1. α-cristobalite SiO2(101) with 4.9 single silanols per nm², band of the Si-O stretch of O bonded to Si and Y (the higher in wavenumber of 2 such; one mode per cell) at the reacting site before the step Y-O-H* + HfCl4 → Y-O-HfCl3* + HCl (earlier: YCp3 binds at O-H and loses Cp as CpH, then H2O replaces the grafted group's Cp with OH, releasing CpH (twice)), 1.6 nm² cell: r²SCAN+rVV10 (remark: one OH had gained or lost an atom beforehand, which the equation doesn't show) mean length of the stretching bonds 1.584 Å